With HSEsol, we obtain for PdTi2 in Fmmm a density of electronic states g(E) within roughly 0.4 eV on either side of the Fermi level of 0.504 states/eV per atom. Calculations on a Np_Al[0] center in Al2Np in Fd-3m (24 atoms per supercell) with PBEsol+SOC yield a density of electronic states g(E) within roughly 0.4 eV on either side of the Fermi level of 1.711 states/eV per atom, a net μ_spin per cell of 20.78 μ_B, a maximum local spin moment of 3.307 μ_B and a magnitude of the largest atomic orbital magnetic moment of 3.123 μ_B. Calculations on C2SSbZr4 in P-6m2 with MS-B86bl yield a density of electronic states g(E) within roughly 0.4 eV on either side of the Fermi level of 0.373 states/eV per atom. Calculations on a V_La[0] center (next to 4 Ru and 10 Sn) in La3Ru2Sn7 in P2/m (24 atoms per supercell) with DFT (r2SCAN) yield a density of electronic states g(E) within roughly 0.4 eV on either side of the Fermi level of 0.551 states/eV per atom. With hybrid DFT (HSE06), we obtain for a V_Ir[0] center (site 2 of 2) in Al4CuIr3 in P4/mmm (32 atoms per supercell) a density of electronic states g(E) within roughly 0.4 eV on either side of the Fermi level of 0.173 states/eV per atom. Calculations on a Sr_La center in AsGeLa2Ni2 in P-6m2 (on 1 of 8 sublattice sites) with hybrid DFT (HSE06) yield a density of electronic states g(E) within roughly 0.4 eV on either side of the Fermi level of 0.466 states/eV per atom. Calculations on an ordered ScSe0.5S0.5(11-20) slab in P63/mmc (3.7 Å slab) with DFT-PBEsol yield a density of electronic states g(E) within roughly 0.4 eV on either side of the Fermi level of 0.686 states/eV per atom. With DFT (LDA), we obtain for Si substituting for Ga in CoGaSn in F-43m (1 in 8) a density of electronic states g(E) within roughly 0.4 eV on either side of the Fermi level of 0.677 states/eV per atom. Calculations on delafossite CoO2Pd with DFT-PBEsol yield a density of electronic states g(E) within roughly 0.4 eV on either side of the Fermi level of 0.330 states/eV per atom. With HSEsol, we obtain for a Pb_Ag center in Ag2Pd5 in C2/c (dopant: Pb, 12.5%) a density of electronic states g(E) within roughly 0.4 eV on either side of the Fermi level of 0.806 states/eV per atom. Calculations on a V_Al[0] center (next to 8 Al, 2 Mo and 2 Ti) in Al9MoTiW in Fmm2 (36 atoms per supercell) with hybrid DFT (HSE06) yield a density of electronic states g(E) within roughly 0.4 eV on either side of the Fermi level of 0.165 states/eV per atom. With DFT-PBEsol, we obtain for a Na_W center in bcc W (on 1 of 32 sublattice sites) a density of electronic states g(E) within roughly 0.4 eV on either side of the Fermi level of 0.444 states/eV per atom. With vdW-DF-cx, we obtain for a neutral N interstitial in Ti5GeSi2 in Fmmm (32-atom cell) a density of electronic states g(E) within roughly 0.4 eV on either side of the Fermi level of 0.928 states/eV per atom. With revTPSS, we obtain for A15 AuTi3 a density of electronic states g(E) within roughly 0.4 eV on either side of the Fermi level of 1.104 states/eV per atom. With DFT (LDA), we obtain for PSe2Sn2 in C2/m a density of electronic states g(E) within roughly 0.4 eV on either side of the Fermi level of 0.269 states/eV per atom. With HSEsol, we obtain for NbWIrO9 in P3 a density of electronic states g(E) within roughly 0.4 eV on either side of the Fermi level of 0.232 states/eV per atom. With MS2, we obtain for InSb4Tl in P6/mmm (remark: doubtful) a density of electronic states g(E) within roughly 0.4 eV on either side of the Fermi level of 0.459 states/eV per atom. Calculations on Al3Hf3Rh2 in P-62m with DFT-PBEsol yield a density of electronic states g(E) within roughly 0.4 eV on either side of the Fermi level of 0.512 states/eV per atom. With hybrid DFT (HSE06), we obtain for NSeTi3 in Cmcm a density of electronic states g(E) within roughly 0.4 eV on either side of the Fermi level of 0.427 states/eV per atom. With hybrid DFT (HSE06), we obtain for HfMoN4Ti2 in P-3m1 a density of electronic states g(E) within roughly 0.4 eV on either side of the Fermi level of 0.317 states/eV per atom. Calculations on a Pt_Ir center (site 1 of 3) in Ir4MgSb3Sr2 in C222 (on 1 of 12 sublattice sites) with HSEsol yield a density of electronic states g(E) within roughly 0.4 eV on either side of the Fermi level of 0.405 states/eV per atom. Calculations on A15 InNb3 with DFT (LDA) yield a density of electronic states g(E) within roughly 0.4 eV on either side of the Fermi level of 1.354 states/eV per atom. Calculations on Re4Si2Y in P42/mnm with DFT (r2SCAN) yield a density of electronic states g(E) within roughly 0.4 eV on either side of the Fermi level of 0.449 states/eV per atom. With HSE12, we obtain for a Pt_Ir center in BaGa4Ir2Rh in R-3m (on 1 of 8 sublattice sites) a density of electronic states g(E) within roughly 0.4 eV on either side of the Fermi level of 0.289 states/eV per atom.